Calculated properties

Task: estimate the LAK on r²SCAN geometries result for an O atom (bonded to 4 In at 2.04 to 2.33 Å) in amorphous In-Zn-O with In:Zn = 5:1 (non-defective cell, melt-quench realization 7) (remark: such values missed their lab check; a learned potential made the glass).
Answer: quadrupole coupling C_Q of ¹⁷O 2.65 MHz

Q: What does ωB97M-V/SMD//B3LYP-D4 with 12 explicit outer waters plus a DLPNO-CCSD(T) correction found without them give for the aqueous-phase conversion of [TiO(C$_2$H$_4$NO$_2$)(OH)$_3$(H$_2$O)]²⁻ to [TiO(C$_2$H$_4$NO$_2$)$_2$(OH)$_2$]²⁻ with uptake of one C$_2$H$_5$NO$_2$ and release of 2 H$_2$O (ligand, in any protonation state: glycinate) (remark: not checked against measurements, and ωB97M-V/SMD's mean absolute error on binding constants is 2.5 log units)?
A: The log10 of the equilibrium constant at 25 °C is 6.4.

Task: estimate the r²SCAN+rVV10 result for Sb-doped layered hexagonal AlN (4.17% of cation sites, layers held flat) (zero stress, one Al$_{46}$Sb$_2$N$_{48}$ special quasirandom structure (SQS)).
Answer: effective coordination number of Al 4.6, mean bond length of Al 1.951 Å, effective coordination number of Sb 4.9, mean bond length of Sb 2.198 Å, effective coordination number of N 4.5 and mean bond length of N 1.955 Å

Q: What does DFT-LDA give for a CuInP$_2$S$_6$-type AgSbP$_2$Se$_6$ monolayer (paraelectric reference structure, own optimized lattice constants) (remark: not checked against measurements)?
A: The energy relative to the polar form is 65.37 meV per 10-atom cell.

Q: What does r2SCAN meta-GGA give for the O atom (of those within 4 Å) whose 1s level changes most at an O vacancy holding one H (charge -1; with two electrons trapped on metals) in amorphous In-Ga-O with In:Ga = 1:5 (remark: such values missed their lab check; a learned potential made the glass; some sites may ionize in a larger cell; some sites aren't minima in HSE06; some sites include a lasting rearrangement of the glass; most sites are probably less stable than at charge +1)?
A: The size of the quadrupole coupling C_Q of ¹⁷O (mean over 29 sites) is 4.85 MHz, the size of the quadrupole coupling C_Q of ¹⁷O (lowest of 29 sites) is 2.75 MHz, the size of the quadrupole coupling C_Q of ¹⁷O (highest of 29 sites) is 6.55 MHz, the scatter (1σ) of the size of the quadrupole coupling C_Q of ¹⁷O (over 29 sites) is 1.05 MHz, the size of the quadrupole coupling C_Q of ¹⁷O (mean over the 12 sites where it's bonded to 3 Ga) is 5.31 MHz and the size of the quadrupole coupling C_Q of ¹⁷O (mean over the 10 sites where it's bonded to 1 In and 2 Ga) is 4.97 MHz.

Task: estimate the rev-vdW-DF2 result for a single W adatom on bare NiAl(110) (remark: the same calculation in r2SCAN+rVV10 missed its lab check on barriers).
Answer: hopping diffusion barrier in the easiest direction 1.006 eV

Q: What does HSE06 hybrid DFT give for Ni on Mg's site in MgZnSe2 (P-4m2) (an ordered alloy) (remark: less sure for a partly filled d or f shell; a charge may not be stable; the host's gap may be too narrow; this method missed its lab check)?
A: The transition level above valence band (+1/0) is 0.02 eV and the transition level below conduction band (+1/0) is 2.93 eV.

Q: What does r²SCAN+rVV10 give for the band of the O-H stretch of hydrogen-bonded OH bonded to Hf and Si (one mode per cell) at the reacting site after the step O-H* + HfCl4 → O-HfCl3* + HCl on α-quartz SiO$_2$(0001) (9.7 geminal silanols nm⁻²) (cell area 1.4 nm²) (remark: such values missed their lab check in r2SCAN+rVV10; the product may have lower forms)?
A: The harmonic wavenumber is 3271 cm-1 and the harmonic wavenumber with D in place of H is 2386 cm-1.

Q: What does r2SCAN meta-GGA give for Sc at the coincidence interface of Cu(111) with Ru(0001) (substituting on the most compressed Cu site, one solute atom per 0.72 nm², matched at 13:12 surface cells, rotated by 16.1°, Ru strained by -2.7% and -2.7%) (remark: not checked against measurements; an idealized interface, with no sites tried inside the Ru)?
A: The segregation energy from a substitutional site in bulk Cu (negative if bound) is 0.03 eV.

Q: What does PBEsol on HSE06 geometries give for C on B's site next to C on B's site in BN (F-43m) (charge +1, spin 1/2, about Cs symmetry, nucleus: N with 1 C at 1.42 Å and 2 B at 1.53 Å, 2.09 Å from the atom with the most spin)?
A: The isotropic ¹⁴N hyperfine coupling a is 65.6 MHz, the axial ¹⁴N hyperfine coupling b (A∥ = a + 2b) is 8.34 MHz and the net spin on the atom (in its Voronoi cell) is 0.153 electrons.

Q: What does r²SCAN+rVV10 give for a free-standing (001) film of 6 cation layers cut from θ (C2/m) Al2O3 (indexed on a 11.8 × 2.9 × 5.6 Å cell, bare) (remark: the same calculation in HSE06 missed its lab check; the k-mesh can miss a band edge)?
A: The ionisation energy (from the bulk band edge, mean of both faces) is 10.13 eV.

Q: What does r2SCAN meta-GGA give for Zr-site vanadium in monoclinic zirconia (P2$_1$/c, monoclinic) (spin magnetic moments of 2 and 3 μB in charge states -1 and -2, respectively) (remark: from an extrapolated curve; such values missed their lab check)?
A: The relaxation energy (charge -2, from the geometry of charge -1) is 0.88 eV and the Huang Rhys factor (charge -2, from the geometry of charge -1) is 22.

Task: estimate the r²SCAN-D4/SMD//B3LYP-D4 result for the aqueous cleavage of the Si-O bond of SiF3-OSiF3 (a cluster model of SiO2) by HF2⁻ (3 further explicit waters, etchant at 1 mol/L, associative path) (remark: this method missed its lab check; rough, as its top isn't a saddle).
Answer: Gibbs energy barrier at 25 °C (largest rise from the reactants or any minimum reached first) 17.5 kJ/mol and log10 of the Eyring rate per bond in s⁻¹ (25 °C, 1 mol/L of etchant) 9.7

Q: What does rev-vdW-DF2 give for the band of the rock of CH3 bonded to three Ru (the lower in wavenumber of 2 such; one mode per cell) at the reacting site after the step InMe3 → InMe2* + Me* on clean Ru(0001) surface (cell area 1.0 nm²) (remark: not checked against measurements; the product may have lower forms)?
A: The infrared intensity (per cell, field normal to the surface) is 0.0 km/mol.

Q: What does LAK on r²SCAN+rVV10 geometries give for Mo-site-doped 2H-MoTe$_2$ (P63/mmc) with an atomic ratio Ti/(Mo + Ti) of 4.17% (5.4×10²⁰ cm⁻³) (no SOC, bulk layered, periodic neutral dopants at the undoped r2SCAN+rVV10 lattice constants, mm2 site) (remark: not checked against measurements; another form is close in energy, and other methods may prefer it)?
A: The shift of the valence band edge on doping (aligned at the host's cores) is 0.100 eV, the spectral weight kept by the valence band edge is 70 %, the share of the valence band edge on Ti is 4.2 %, the spin splitting of the valence band edge (minority minus majority) is 0.228 eV, the shift of the conduction band edge on doping (aligned at the host's cores) is 0.030 eV and the spectral weight kept by the conduction band edge is 93 %.

Q: What does ωB97M-V/SMD//B3LYP-D4 give for the wet-etch step in which aqueous F⁻ breaks the Si-O bond of the SiO$_2$ cluster model Si(OSiH$_3$)F$_2$-OSiH$_3$ (no further explicit waters, etchant at 1 mol/L, associative path) (remark: this method missed its lab check; no saddle was found, so a constrained structure stands in for it; in ωB97M-V/SMD it lies below a neighboring minimum, so is no barrier from that side; with so few waters the separated reactants lie too high, so the etchant seems too reactive)?
A: The Gibbs energy of the second transition state relative to the separated reactants (Si-O breaks, 25 °C) is 27.1 kJ/mol.

Q: What does PBEsol on HSE06 geometries give for Si-site Re in 4H-silicon carbide (P6$_3$mc, hexagonal) (4H polytype, charge +1, spin 1, on the quasi-cubic site of Si, about C3v symmetry, nucleus: C with 4 Si at 1.87 to 1.90 Å, 4.75 Å from the atom with the most spin, mean of 6 alike)?
A: The isotropic ¹³C hyperfine coupling a is 1.92 MHz, the axial ¹³C hyperfine coupling b (A∥ = a + 2b) is 0.28 MHz and the net spin on the atom (in its Voronoi cell) is 0.004 electrons.

Task: estimate the HSE06 ΔSCF on r²SCAN geometries result for a Zn atom (with a share of the trapped electrons; neighbours O at 2.03, 2.05 and 2.05 Å; nearest metal Zn at 2.54 Å; 1.27 Å from the defect) at an O vacancy (charge 0; the missing O was bonded to 4 Zn; nearest metals Zn at 1.3 Å, Zn at 1.7 Å, Zn at 1.8 Å, Zn at 2.9 Å and Zn at 3.5 Å) in amorphous Ga-Zn-O with Ga:Zn = 1:5 (remark: not checked against measurements; a learned potential made the glass).
Answer: core-level Zn 2p binding-energy shift (relative to its element's mean in the defect-free film) -0.23 eV

Task: estimate the DD-r²SCAN result for Al-site vanadium in aluminum nitride (AlN) (lowest formation energy configuration for each q) (remark: not checked against measurements).
Answer: transition level above valence band (+2/+1) 1.64 eV, pressure coefficient of the transition level's height above the valence band (+2/+1) 3 meV/GPa and pressure coefficient of the transition level's depth below the conduction band (+2/+1) 41 meV/GPa

Q: What does ωB97X-D3(BJ) give for gaseous Pd(MeCp)(allyl)⁺ (doublet, cation of: (allyl)(methylcyclopentadienyl)palladium)?
A: The Hirshfeld charge on the Pd atom is 0.70 e, the Hirshfeld charge on the methylcyclopentadienyl ligand is 0.20 e, the Hirshfeld charge on the allyl ligand is 0.10 e, the Hirshfeld spin population on the Pd atom is 0.29, the Hirshfeld spin population on the methylcyclopentadienyl ligand is 0.67 and the Hirshfeld spin population on the allyl ligand is 0.04.

Q: What does rev-vdW-DF2 give for the reaction N2H4* → 2 NH2* on Mo(321) precovered with 1.8 acac per nm² (1.67 nm² cell, acac: acetylacetonate) (remark: this method missed its lab check on clean surfaces' barriers; the layer has a lower arrangement that the search missed)?
A: The activation barrier from the adsorbed reactant is 0.15 eV and the reverse activation barrier from the separately adsorbed products is 3.61 eV.

Q: What does r²SCAN-D4//ωB97X-D3(BJ) give for neutral loss of SiH₃ on electron ionization of gaseous Mn(SiH₃)(CO)₄ (products: Mn(CO)₄⁺ + SiH₃ + 2 e⁻) (remark: not checked against measurements; a ground state's spin is unsure)?
A: The thermochemical threshold energy at 0 K is 10.35 eV.

Task: estimate the r²SCAN ΔSCF on HSE06 geometries result for an O atom (bonded to 1 Al at 1.88 Å and 2 Ge at 1.91 to 1.92 Å; 4.2 Å from the defect's centre; 0.6 Å into the amorphous Al2O3 from the interface) at a Ge dangling bond (backed by three Ge) with N in place of the Ge (charge -1; spin moment 1 μB; 1.2 Å into the Ge from the interface) in a stack of (001)Ge/Al$_2$O$_3$ structure (remark: atoms' shifts narrowly missed their lab check; one small model of the interface; the mean of any spin-split line).
Answer: core-level O 1s binding-energy shift (relative to the mean line inside the amorphous Al2O3 without the defect) 0.31 eV

Task: estimate the TASK on r²SCAN geometries result for α-Ga2O3 (R-3c) with F on 2.08% of the O sites (1.3×10²¹ cm⁻³) (periodic array of neutral dopants, at the undoped r2SCAN lattice, no spin-orbit coupling) (remark: the same calculation in HSE06 missed its lab check).
Answer: calculated change in the band gap on doping (between the host-like band edges) -0.076 eV